Calculated properties

Compound  Space group  Theory  Remark  Calculated widest gap near the Fermi level [eV]  Calculated gap between filled and empty levels [eV]  Largest spin moment on one atom [μB]
RbFeS2O8  P-3  HISS  not the ground state  4.744  4.744  4.314